Calculated properties

With GGA-PBEsol, we obtain for a suspended (111)-oriented film, 0.4 nm in thickness, of nickel in Fm-3m (2-atomic-layer-thick film) (remark: not checked against measurements) an energy per atom relative to the bulk crystal at 0 K of 0.735 eV/atom and an energy relative to bulk, normalised to the nominal surface area (T = 0 K) of 2.27 J/m².
With r²SCAN, we obtain for an In atom (bonded to 6 O; 3.66 Å from the defect) at interstitial H (charge +1; as a hydroxyl; nearest metals Zn at 2.3 Å, Zn at 2.4 Å, Zn at 2.5 Å, Ga at 2.6 Å and In at 2.9 Å) in amorphous InGaZnO<sub>4</sub> quenched at 3 K/ps (remark: such values missed their lab check, which had only other elements; a learned potential made the glass; includes a lasting rearrangement of the glass) a ¹¹⁵In quadrupolar coupling constant C_Q of 118 MHz and an asymmetry η<sub>Q</sub> of the quadrupole coupling tensor of 0.74.
With r²SCAN, we obtain for a Zn atom (bonded to 3 O; 3.43 Å from the defect) at an O vacancy (charge 0; the missing O was bonded to 1 In and 3 Zn; nearest metals Zn at 1.8 Å, Zn at 1.9 Å, In at 2.2 Å, Zn at 2.8 Å and Zn at 3.4 Å) in amorphous In-Zn oxide (In:Zn = 1:3) (remark: not checked against measurements; a learned potential made the glass; with the core hole its sign may differ) an initial-state Zn 1s core-level shift (CLS) from the mean Zn binding energy in the defect-free film of 0.99 eV and an initial-state chemical shift of the Zn 1s XPS binding energy from the same atom's defect-free value of 0.05 eV.
Calculations on solute Ga atoms in niobium trialuminide in I4/mmm (element-rich limits at μ<sub>i</sub> = μ<sub>i</sub>(pure element) or where a vacancy formation energy reaches zero, other compounds neglected) with r²SCAN (remark: this method missed its lab check) yield an equilibrium activation energy for diffusion by the Al vacancy mechanism, relative to its most stable site (Nb-rich limit) of 2.90 eV and an activation energy for Al-vacancy-mediated diffusion at equilibrium under Al-rich conditions, referenced to the most stable site of 3.54 eV.
Calculations on a pair made of tellurium on a lattice site and germanium on a lattice site in c-silicon (total spin moment of 1 μB in the +1 charge state and 0 μB in the 0 charge state) with HSE (remark: depends on the cell's size) yield an ε(+/0) − E<sub>v</sub> of 1.02 eV and an E<sub>c</sub> − ε(+/0) of 0.12 eV.
With r2SCAN+rVV10//rev-vdW-DF2, we obtain for the surface reaction cyclo[C(O)CHCHCHCHCH](a) → CHCHCHCHCHCO(a) on the Rh(100) facet (remark: the same calculation in rev-vdW-DF2 missed its lab check) an activation energy from the adsorbed reactant of 1.15 eV.
Calculations on Be on C's site next to a vacancy of C in C in Fd-3m (net spin 2 μB at charge -2 and 1 μB at charge -3) with DD-r2SCAN (remark: an unsure charge correction; such values missed their lab check) yield a vertical emission energy for radiative capture of an electron by the defect in charge state -2 of 0.32 eV, a vertical photoionization energy for electron emission from charge state -3 of 0.66 eV, a vertical luminescence energy for valence-band hole capture, initial defect charge -3 of 4.93 eV and a vertical valence-band-to-defect transition energy, initial charge -2 of 5.26 eV.
Calculations on Rh<sub>2</sub>Si in Pnma (Co<sub>2</sub>Si-type, b < a < c, (010)[100] shear, all other stress components relaxed) with r²SCAN yield a strain energy at 1.4% shear strain of 1.1 meV/atom, a strain energy at 3.5% shear strain of 6.8 meV/atom, a strain energy at 7% shear strain of 26.5 meV/atom, a strain energy at 10.5% shear strain of 57.3 meV/atom, a strain energy at 12.2% shear strain of 75.6 meV/atom and a strain energy at 14% shear strain of 94.8 meV/atom.
With r2SCAN + a Boltzmann size-effect model, we obtain for Nb<sub>3</sub>B<sub>4</sub> in Immm (monocrystalline with (111) top facet, current flow along [1-10], zero surface specularity) (remark: not checked against measurements; its bulk resistivity comes from a calculation that missed its lab check) a 295 K resistivity of a square nanowire, 5 nm × 5 nm cross-section of 24.4 μΩ cm, a 295 K resistivity of a square nanowire, 10 nm × 10 nm cross-section of 16.8 μΩ cm and a 295 K resistivity of a square nanowire, 20 nm × 20 nm cross-section of 12.8 μΩ cm.
Calculations on a pair made of an yttrium-on-zirconium substitution and a carbon-on-oxygen substitution in m-zirconia (charge -1, on the O site with 4 Zr at 2.15 to 2.27 Å, atom: C with 1 O at 1.57 Å, 3 Zr at 2.09 to 2.32 Å and 1 Y at 2.44 Å, part of the defect) with r2SCAN ΔSCF (remark: such values missed their lab check) yield an initial-state term of ΔE<sub>B</sub>(C 1s) (reference: interstitial C, defect charge +4) of -8.31 eV.
Calculations on a pair made of a magnesium-on-aluminum substitution and a lanthanum-on-aluminum substitution in corundum (alumina) (charge state -1) with r²SCAN (remark: such values missed their lab check) yield an initial-state O 1s BE shift vs. pristine bulk (one atom, 1.3 Å from defect center) of -1.29 eV, an initial-state O 1s BE shift vs. pristine bulk (one atom, 1.8 Å from defect center) of -0.52 eV, an initial-state O 1s BE shift vs. pristine bulk (one atom, 2.1 Å from defect center) of -0.65 eV, an initial-state O 1s BE shift vs. pristine bulk (one atom, 2.6 Å from defect center) of -0.05 eV, an oxygen 1s initial-state core-level shift (CLS) in binding energy with respect to the pristine crystal, for the one atom with the lower value among 2 inequivalent types 2.7 Å from the center of the defect of -0.94 eV and an initial-state O 1s core-level shift (CLS, binding-energy scale) from pristine bulk for one atom in the shell 2.7 Å from the defect center, higher in value of the shell's 2 site classes of -0.75 eV.
With r2SCAN + T-matrix, we obtain for a scandium-on-indium substitution in bixbyite indium oxide (In position of site symmetry C2, defect charge +2) (remark: not checked against measurements; the defect's scattering is probably a little low; a charged defect's resonance can depend on the cell's size) a minimum resonant phonon-scattering frequency, sharp or broad, from the phase shifts δ(ω) of 4.5 THz.
Calculations on gaseous IrS (name: iridium monosulfide) with binary-encounter-Bethe (BEB) theory on G0W0 levels//ωB97X-D3(BJ) (remark: not checked against measurements) yield a Maxwell-averaged electron ionisation rate coefficient ⟨σv⟩ at T<sub>e</sub> = 2 eV of 6.9e-16 m³/s, a Maxwell-averaged electron ionisation rate coefficient ⟨σv⟩ at T<sub>e</sub> = 3 eV of 4.5e-15 m³/s, a Maxwell-averaged electron ionisation rate coefficient ⟨σv⟩ at T<sub>e</sub> = 5 eV of 2.3e-14 m³/s and a Maxwell-averaged electron ionisation rate coefficient ⟨σv⟩ at T<sub>e</sub> = 10 eV of 9.8e-14 m³/s.
With r²SCAN, we obtain for S substituting for Co at the coincidence interface of Si-terminated CoSi2(111) with Ru(0001) (substituting on the most open Co site, one solute atom per 0.86 nm², matched at 7:13 surface cells, rotated by 5.2°, Ru strained by 2% and 2%) (remark: not checked against measurements; an idealized interface, with no sites tried inside the Ru) an E<sub>seg</sub> vs. substitutional solute in bulk CoSi<sub>2</sub> (E<sub>seg</sub> < 0: segregation favored) of -0.30 eV.
With rev-vdW-DF2//r2SCAN+rVV10, we obtain for the reaction Cu(acnac)2* + 2 H* (on O) → Cu vacancy holding 2 H + Cu(acnac)2(g) (acnac = 4-iminopent-2-en-2-olate) at a top Cu atom (originally bonded to 3 O) on unpassivated CuO(111) surface (lateral cell area of 1.39 nm²) (remark: not checked against measurements; a state may be metastable; another spin state is close in energy; includes a change of distant moments; its electronic state is in doubt; r2SCAN+rVV10 distorts this crystal's cell) a desorption energy of the etching product of 1.95 eV.
Calculations on a Si atom (in H8NSi3; bonded to 3 H and N; one of 2 alike) of reacted trisilylamine (split into ClH8NSi3 (with Cl from the slab, with no bond to the surface) and H (on Ge)) on Cl-terminated Si<sub>0.5</sub>Ge<sub>0.5</sub>(100)-(2×1) (one Cl per dimer atom) (surface coverage 0.82 nm⁻²) with r2SCAN ΔSCF on r2SCAN+rVV10 geometries (remark: not checked against measurements; one random arrangement of the alloy; other products may be lower) yield a Si 2p3/2 binding energy shift relative to Si bonded to 3 H and N in gas-phase SiH<sub>3</sub>(NSi<sub>2</sub>H<sub>6</sub>) of -0.88 eV, a ΔE<sub>IS</sub>(Si 2p3/2) vs. Si bonded to 3 H and N in gaseous SiH<sub>3</sub>(NSi<sub>2</sub>H<sub>6</sub>) of 0.29 eV and a final-state part of the Si 2p3/2 binding-energy shift vs. Si bonded to 3 H and N in gas-phase SiH<sub>3</sub>(NSi<sub>2</sub>H<sub>6</sub>) of -1.17 eV.